DFT results

At the HISS level, orthorhombic RuIr(001) (#51) (film thickness 9.4 Å) shows a density of states within about 0.2 eV of the Fermi level of 0.984 states/eV per atom.
At the HSE level, cubic YRuRhSn (#216) shows a density of states within about 0.2 eV of the Fermi level of 0.084 states/eV per atom.
At the r²SCAN level, MgTiZn2 (Fm-3m) shows a density of states within about 0.2 eV of the Fermi level of 0.494 states/eV per atom and a mean Fermi velocity of 3.753 10⁵ m/s.
At the GGA-PBEsol level, hexagonal Sc6ZnBi2(10-10) (#189) (film thickness 13.5 Å) shows a density of states within about 0.2 eV of the Fermi level of 1.648 states/eV per atom.
According to r2SCAN+D3(BJ)-ATM, CaMg2Cu2 (I4/mmm) has a density of states within about 0.2 eV of the Fermi level of 0.448 states/eV per atom.
According to r²SCAN, monoclinic La2IrPd(010) (#11) (film thickness 6.5 Å) has a density of states within about 0.2 eV of the Fermi level of 0.773 states/eV per atom.
According to LDA, tetragonal W2RuPt(100) (#139) (film thickness 7.8 Å) (remark: doubtful) has a density of states within about 0.2 eV of the Fermi level of 0.920 states/eV per atom.
At the r²SCAN level, tetragonal W2CoPt(100) (#139) (film thickness 9.4 Å) shows a density of states within about 0.2 eV of the Fermi level of 0.878 states/eV per atom.
At the GGA-PBEsol level, the (10-10) surface of Be2Ru (P63/mmc) (11.2 Å film) shows a density of states within about 0.2 eV of the Fermi level of 0.696 states/eV per atom.
According to HSE, cubic CoNiAs(110) (#216) (film thickness 7.6 Å) has a density of states within about 0.2 eV of the Fermi level of 0.502 states/eV per atom.
According to SOGGA, a (100) film of YMnPdSi2 (about 8 Å thick, with Re for the outermost Mn) has a density of states within about 0.2 eV of the Fermi level of 0.704 states/eV per atom, a spin polarisation near the Fermi level of -38.35 % and a largest spin moment on one atom of 1.165 μB.
According to MS0, rhombohedral ScHfP2(10-10) (#166) (film thickness 5.3 Å) has a density of states within about 0.2 eV of the Fermi level of 0.691 states/eV per atom.
According to GGA-PBEsol, monoclinic PtCu5(001) (#10) (film thickness 18.7 Å) has a density of states within about 0.2 eV of the Fermi level of 0.365 states/eV per atom.
At the GGA-PBEsol level, orthorhombic MgIn3Sn2 (#65) shows a density of states within about 0.2 eV of the Fermi level of 0.434 states/eV per atom.
At the rev-vdW-DF2 level, a (100) film of NbRh5 (about 8 Å thick, with Mo for the outermost Nb) shows a density of states within about 0.2 eV of the Fermi level of 1.397 states/eV per atom.
According to r²SCAN, monoclinic Au3Ag4 (#12) has a density of states within about 0.2 eV of the Fermi level of 0.255 states/eV per atom.
According to r²SCAN, a (001)-oriented slab of MgPd2As (around 8 Å in thickness, indices relative to the ordered structure's axes, outermost Mg exchanged for Cd) has a density of states within about 0.2 eV of the Fermi level of 0.446 states/eV per atom.
At the PBEsol+SOC level, the (111) surface of Co (Fm-3m) (8.0 Å film) shows a density of states within about 0.2 eV of the Fermi level of 0.815 states/eV per atom, a largest spin moment on one atom of 1.706 μB and a largest orbital moment on one atom, in size of 0.078 μB.
At the r2SCAN+SOC level, tetragonal Sc5Bi4Te(100) (#87) (film thickness 9.3 Å) shows a density of states within about 0.2 eV of the Fermi level of 0.420 states/eV per atom.
According to r2SCAN+D3(BJ), hexagonal Mg3Y3Rh2Zn(10-10) (#189) (film thickness 19.2 Å) has a density of states within about 0.2 eV of the Fermi level of 0.651 states/eV per atom.
According to GGA-PBEsol, the (10-10) surface of Y3ZnGa3Ge2 (P-62m) (18.3 Å film) has a density of states within about 0.2 eV of the Fermi level of 0.375 states/eV per atom.
According to WC, cubic CaPdBi (#216) has a density of states within about 0.2 eV of the Fermi level of 0.719 states/eV per atom and a mean Fermi velocity of 4.658 10⁵ m/s.
According to r2SCAN+rVV10, the (010) surface of Sc7Co2S2 (Imm2) (6.8 Å film) has a density of states within about 0.2 eV of the Fermi level of 1.137 states/eV per atom.
According to r²SCAN, orthorhombic MnSnSb2O8(010) (#65) (film thickness 10.2 Å) (remark: not the ground state) has a density of states within about 0.2 eV of the Fermi level of 0.142 states/eV per atom, a spin polarisation near the Fermi level of 87.93 % and a largest spin moment on one atom of 4.275 μB.